Calculated properties

| Formula | System | Method | Bond length between Sc and the ligand O atom [angstrom] | Bond length from Sc to the ligand's OH [Å] | d(Sc–OH) [angstrom] | Shortest scandium–water bond length [angstrom] | Maximum Sc–O(water) bond length [angstrom] |
|---|---|---|---|---|---|---|---|
| [Sc(HO2)(OH)(H2O)4]⁺ in aqueous solution | distorted pentagonal bipyramidal, singlet, ligand bound by 1 O and 1 OH, protonated at coordinated O; ligand, in any protonation state: peroxide | B3LYP-D4/C-PCM with no outer waters | 2.035 | 2.219 | 1.956 | 2.231 | 2.270 |